La₂MgZn₄Al₃ intermetallic in P4̄m2, no. 115 by r²SCAN -> absorptive part of the interband relative permittivity at 3 eV 14, absorptive part of the interband relative permittivity at 5 eV 7.6
scandium palladium sulfide Sc₂PdS in Cmcm, no. 63 by r²SCAN -> absorptive part of the interband relative permittivity at 0.5 eV 47, absorptive part of the interband relative permittivity at 0.75 eV 32, absorptive part of the interband relative permittivity at 1 eV 20, absorptive part of the interband relative permittivity at 1.25 eV 12, absorptive part of the interband relative permittivity at 1.5 eV 12, absorptive part of the interband relative permittivity at 2 eV 11